Simulation summary

Cu8Mg9NiSn9 (space group P31m), Cu self-interstitial | r²SCAN | binding energy of one added Cu atom: -0.14 eV | volume that one added Cu atom takes up: 3.4 Å³ | change of the cell's net moment with one Cu atom added: 0.00 μB